compound  symmetry  functional  result
trigonal Mo3WN4  #164  DFT (r2SCAN)  lattice constant a 2.846 Å; lattice constant c 11.47 Å; density 10.89 g/cm³; mean distance to the nearest neighbour 2.162 Å; shortest distance from N to its first shell of neighbours 2.139 Å; longest distance from N to its first shell of neighbours 2.215 Å
orthorhombic Sn2Mn2Ge  #64  DFT-PBE  lattice constant a 5.806 Å; lattice constant b 18.41 Å; lattice constant c 6.707 Å